Calculated properties

[PBE+D3(BJ)] In3GaTe4 (No. 156), +2% biaxial strain in the (0001) plane: strain normal to the (0001) plane = -1.317 %
[PBEsol] Ni3Fe (No. 166), +1.5% biaxial strain in the (0001) plane: strain normal to the (0001) plane = -0.791 %
[PBEsol] Ni6As2P (No. 174), +0.75% biaxial strain in the (0001) plane: strain normal to the (0001) plane = -0.980 %
[r²SCAN] erniggliite (Tl2As2SnS6), -2.4% biaxial strain in the (0001) plane: strain normal to the (0001) plane = 2.342 %
[PBE] IrCo2 (No. 156), -2% biaxial strain in the (0001) plane: strain normal to the (0001) plane = 1.230 %
[LDA] ZrTi4N5 (No. 166), -0.8% biaxial strain in the (0001) plane: strain normal to the (0001) plane = 0.642 %
[PBEsol] NaLiTe2 (No. 194), -1.5% biaxial strain in the (0001) plane: strain normal to the (0001) plane = 0.383 %
[rVV10] ferric bromide (No. 148), +1.2% biaxial strain in the (0001) plane: strain normal to the (0001) plane = -0.602 %
[r²SCAN] CaCuP (No. 194), -1% biaxial strain in the (0001) plane: strain normal to the (0001) plane = 0.748 %
[PBEsol] La2ScAlO6 (R-3), +1.6% biaxial strain in the (0001) plane: strain normal to the (0001) plane = -1.030 %
[r²SCAN] In3Al2As5 (No. 160), +1% biaxial strain in the (0001) plane: strain normal to the (0001) plane = -0.526 %
[PBEsol] W5Ge3 (No. 193), +2.25% biaxial strain in the (0001) plane: strain normal to the (0001) plane = -1.652 %
[PBE] molybdenum mononitride (No. 194), -0.8% biaxial strain in the (0001) plane: strain normal to the (0001) plane = 0.443 %
[r²SCAN] hexagonal yttrium orthoferrite (No. 194), +3% biaxial strain in the (0001) plane (remark: not the ground state): strain normal to the (0001) plane = -3.642 %
[rev-vdW-DF2] Sn3PtSe8 (P-3m1), +2% biaxial strain in the (0001) plane: strain normal to the (0001) plane = -2.968 %
[r²SCAN] Zr2Rh4AlSb (No. 166), -1% biaxial strain in the (0001) plane: strain normal to the (0001) plane = 1.258 %
[PBE] Sc2H3P3O9 (No. 176), +1.5% biaxial strain in the (0001) plane: strain normal to the (0001) plane = -0.302 %
[PBE] LuYAl2O6 (No. 155), +1% biaxial strain in the (0001) plane: strain normal to the (0001) plane = -0.476 %
[PBE] palladium ditelluride (No. 164), -1% biaxial strain in the (0001) plane: strain normal to the (0001) plane = 1.115 %
[rev-vdW-DF2] GeBiSb3Te7 (No. 156), -1.2% biaxial strain in the (0001) plane: strain normal to the (0001) plane = 1.307 %
[PBE] Ge5Si3 (No. 156), +1.5% biaxial strain in the (0001) plane: strain normal to the (0001) plane = -0.418 %
[PBE] Sn2GeSe3 (No. 164), -0.75% biaxial strain in the (0001) plane: strain normal to the (0001) plane = 0.700 %
[PBE+D3(BJ)] NbSeTe (No. 156), +2.25% biaxial strain in the (0001) plane: strain normal to the (0001) plane = -1.054 %
[PBEsol] manganese(II) sulfide (No. 166), -1.6% biaxial strain in the (0001) plane: strain normal to the (0001) plane = 1.479 %
[rVV10] Ga4TeSeS2 (No. 156), +1% biaxial strain in the (0001) plane: strain normal to the (0001) plane = -0.722 %
[PBE+D3(BJ)] MoSeTe (P63mc), -1.6% biaxial strain in the (0001) plane: strain normal to the (0001) plane = 0.701 %
[PBE+D3(BJ)] NbW3S8 (P-6m2), -2% biaxial strain in the (0001) plane: strain normal to the (0001) plane = 0.601 %
[PBEsol] Co6Cu (R-3m), -1% biaxial strain in the (0001) plane: strain normal to the (0001) plane = 0.546 %
[PBE] KYS2 (R-3m), -1.5% biaxial strain in the (0001) plane: strain normal to the (0001) plane = 0.927 %
[r²SCAN] TaVN2 (No. 187), -1% biaxial strain in the (0001) plane: strain normal to the (0001) plane = 0.318 %
[PBEsol] Si3GeO8 (No. 148), -1.5% biaxial strain in the (0001) plane: strain normal to the (0001) plane = 1.115 %
[PBE] LaYBr3Cl3 (No. 174), +2.25% biaxial strain in the (0001) plane: strain normal to the (0001) plane = -2.055 %